DFT results

TiSnPtSe6 (titanium tin platinum selenide) (P3m1, trigonal), Cl-on-Se substitution (site 1 of 6), 1 out of 24 by DFT (PBE) => density of states within about 0.4 eV of the Fermi energy 0.306 states/eV per atom
NbTi3O8 (Cmmm), neutral Ti vacancy (site 2 of 2), 24-atom cell by DFT (r2SCAN) (remark: doubtful: the average over energy may be far from the value at the Fermi level itself, and can even change the other way) => density of states within about 0.4 eV of the Fermi energy 0.495 states/eV per atom
AlBP2 (C2/m, monoclinic), Ge-on-P substitution (next to 1 B), Ge doping level: 25% by DFT (r2SCAN) (remark: doubtful) => density of states within about 0.4 eV of the Fermi energy 0.107 states/eV per atom
CoNiCu4 (R-3m), neutral Cu-on-Ni antisite, 24-atom cell by DFT (PBEsol) => density of states within about 0.4 eV of the Fermi energy 1.015 states/eV per atom, near-EF spin polarization -49.91 %, net spin magnetisation per cell 6.559 μB, largest on-site spin moment 1.520 μB
WMoN2 (tungsten molybdenum nitride) (P63/mmc, hexagonal) by DFT (LDA) => density of states within about 0.4 eV of the Fermi energy 0.406 states/eV per atom
C15 ZrV2 (Fd-3m, cubic), Ta-on-vanadium substitution, 1 out of 16 by DFT (r2SCAN) (remark: doubtful: the cells may differ in a second way, such as a distortion that only some of them made, so their differences needn't come from the stated change) => density of states within about 0.4 eV of the Fermi energy 1.629 states/eV per atom
Ta-Al compound Ta3Al5 (Pmmm, orthorhombic) by DFT (PBE) => density of states within about 0.4 eV of the Fermi energy 0.494 states/eV per atom
In3PSb2 (P3m1, trigonal) by r2SCAN+D3(BJ) => density of states within about 0.4 eV of the Fermi energy 0.041 states/eV per atom
Y3Sb2P (Immm, orthorhombic) by r2SCAN+rVV10 => density of states within about 0.4 eV of the Fermi energy 0.138 states/eV per atom
Si4Ge3Sn (P3m1, trigonal), neutral Si vacancy (site 4 of 4), 32-atom supercell by DFT (LDA) => density of states within about 0.4 eV of the Fermi energy 0.186 states/eV per atom
NbS2 (P63/mmc), neutral Nb vacancy, 24-atom cell by optB88-vdW => density of states within about 0.4 eV of the Fermi energy 0.612 states/eV per atom
Sc3BIn (R-3m, rhombohedral), C-on-B substitution, 1 out of 7 by DFT (PBEsol) (remark: doubtful) => density of states within about 0.4 eV of the Fermi energy 0.764 states/eV per atom